Calculated properties

According to r2SCAN, under hydrostatic pressure, Co2Al4O9 (space group P-3c1) has a bulk modulus from hydrostatic compression of 263 GPa. According to r2SCAN+U, under hydrostatic pressure, TlCuO (space group C2/c) has a bulk modulus from hydrostatic compression of 16 GPa.